Q: What does MS1 give for tantalum diphosphide (P6/mmm)?
A: The formation energy is 0.42 eV per atom.